DFT results

Task: estimate the HSE06 result for MgTeMoO₆ (space group P2₁2₁2).
Answer: median of the energy distribution of optical transitions 8.372 eV

Task: estimate the r²SCAN result for the P_Se defect in CoSeBr (space group P1̄) (substituted fraction x = 1/12).
Answer: calculated largest gap near EF 0.869 eV and calculated E_gap (HOMO-LUMO) 0.869 eV

Q: What does HSE12 give for the (11-20) surface of KLiTlSb (space group R3m) (7.1 Å film)?
A: The calculated band gap is 0.82 eV.

Task: estimate the PET-OMAD-S (machine-learned potential) result for Sr₂Ag₆In(112̄0) surface (space group P3̄m1) (d_slab = 12.3 Å).
Answer: specific surface energy 0.78 J/m²

Q: What does HSE06 give for the Cu_Ti defect in TiS (space group P6̄m2) (substituted fraction x = 1/18)?
A: The DOS near EF (about ±0.4 eV) is 0.246 states/eV per atom.

Task: estimate the r²SCAN result for W₂Co₃ (space group Fdd2).
Answer: DOS near EF (about ±0.4 eV) 0.812 states/eV per atom

Task: estimate the HSE06+D3(BJ) result for the V_Se× defect (site 3 of 5) in HfPt₄Se₁₀ (space group P3̄m1) (45-atom host supercell).
Answer: DOS near EF (about ±0.4 eV) 0.162 states/eV per atom

Task: estimate the r²SCAN result for the Sb_Te defect (site 3 of 5) in triclinic IrTe₂ (substituted fraction x = 1/30).
Answer: DOS near EF (about ±0.4 eV) 0.411 states/eV per atom

Task: estimate the optB88-vdW result for the Zn_Mn defect in MnCo₂Al (space group Fm3̄m) (substituted fraction x = 1/8).
Answer: DOS near EF (about ±0.4 eV) 0.795 states/eV per atom, spin polarization near the Fermi level 49.26 %, net spin magnetisation per cell 28.03 μB and maximum site-projected spin moment 2.685 μB

Task: estimate the SCAN+rVV10 result for Nb₂SiSSe (space group P3m1).
Answer: DOS near EF (about ±0.4 eV) 0.399 states/eV per atom

Q: What does PBEsol+D3(BJ) give for the V_Te× defect in Mg₂CdTeO₆ (space group R3) (40-atom host supercell)?
A: The net spin magnetisation per cell is 6.002 μB and the maximum site-projected spin moment is 0.670 μB.

Task: estimate the PET-MAD-S 1.6+D3(BJ) (machine-learned potential) result for a sheet of Bi2Sb2SeSTe4.
Answer: mixing energy relative to isostructural BiSbSeTe₂ and BiSbSTe₂ sheets 1.633 meV atom⁻¹

Q: What does optB88-vdW give for the S_Se× defect (site 2 of 5) in TaSn₂SSe₅ (space group P3m1) (supercell size: 36 atoms, reference: pure elements)?
A: The energy of formation is -0.34 eV.

Q: What does LDA give for the P_N defect (next to 1 Al and 3 Ga) in InGa₃Al₂N₆ (space group P31m) (substituted fraction x = 1/18) (remark: doubtful: it includes the strain energy of another functional's geometry)?
A: The energy of substitution is 2.66 eV.

Q: What does LDA give for the Hg_Cu defect in Cu₂ZnSiSe₃Te (space group Cm) (substituted fraction x = 1/8)?
A: The calculated E_gap (HOMO-LUMO) is 0.000 eV.

Task: estimate the HSE06 result for VW₂Si₆(110) surface (space group I4/mmm) (d_slab = 6.7 Å).
Answer: calculated band gap 0.00 eV

Q: What does PBEsol give for LaLuO₂Te (space group I4mm)?
A: The average volume per atom is 19.6 A^3/atom.

Q: What does LDA give for Sn4Te5 (space group P-3m1)?
A: The formation energy is -0.24 eV per atom.

Q: What does r2SCAN+D3(BJ) give for a freestanding sheet of SnZnTe₂ (space group P6₃mc) (number of layers: 3)?
A: The mean NN distance is 2.703 Å, the thickness between the outermost atoms is 22.04 Å and the avg. interlayer spacing is 8.492 Å.

Task: estimate the PBEsol result for Rh₂Co₃Ni(112̄0) surface (space group P3m1) (d_slab = 7.7 Å).
Answer: work function Φ 4.57 eV

Q: What does BEEF-vdW give for Ir2CoGe4 (space group C2/m)?
A: The DOS near EF (about ±0.2 eV) is 0.448 states/eV per atom.

Task: estimate the HSE06 result for the C_Se defect (site 3 of 3) in MgCu₂SiSe₄ (space group Pmn2₁) (substituted fraction x = 1/16).
Answer: calculated largest gap near EF 1.682 eV and calculated E_gap (HOMO-LUMO) 0.559 eV

Task: estimate the r²SCAN result for a neutral Sn-on-Pt antisite (site 3 of 4) in Pt9Sn2Bi (space group P4/mmm) (24-atom cell, from the pure elements).
Answer: energy of formation 2.08 eV

Task: estimate the HSE06 result for Al₄GaN₃As₂ (space group P1).
Answer: harmonic average of the effective mass of holes over crystal directions 1.363 m_0 and mixing energy relative to Ga₅N₃As₂ and Al₅N₃As₂ in the C2 structure 16.38 meV atom⁻¹

Q: What does PBEsol give for Hf₃Ta₄C₇ (space group P1) (remark: doubtful: it relaxed to a cell whose proportions differ from the given one's by over 8%)?
A: The DOS near EF (about ±0.4 eV) is 0.261 states/eV per atom.

Q: What does r²SCAN give for NiBiTe(112̄0) surface (space group P3m1) (d_slab = 12.0 Å)?
A: The DOS near EF (about ±0.2 eV) is 0.381 states/eV per atom.

Task: estimate the HSEsol result for MnCoGa(110) surface (space group I4mm) (d_slab = 10.4 Å) (remark: doubtful: the run may have ended in a false, metastable or unconverged electronic or spin state).
Answer: total magnetic moment per atom 1.67 Bohr magnetons per atom

Q: What does PBEsol give for SnGe₃Se₃Te (space group Cm)?
A: The θD from the mean sound velocity is 234.7 K.

Task: estimate the r²SCAN result for KRbSe2O8F2 (space group P1) (remark: doubtful: it includes the strain energy of another functional's geometry).
Answer: formation energy -0.94 eV per atom

Task: estimate the r²SCAN result for tetragonal YSi₂.
Answer: DOS near EF (about ±0.4 eV) 0.422 states/eV per atom

Task: estimate the HSE06 result for the Ga_Al defect (next to 3 Al, 8 Ru and 3 Ti) in Ti₂Ru₄PtAl₃ (space group Cm) (substituted fraction x = 1/9).
Answer: energy of substitution 0.69 eV

Task: estimate the SevenNet-l3i5+D3(BJ) (machine-learned potential) result for TeP2O6F2 (space group P-3).
Answer: average volume per atom 14.4 A^3/atom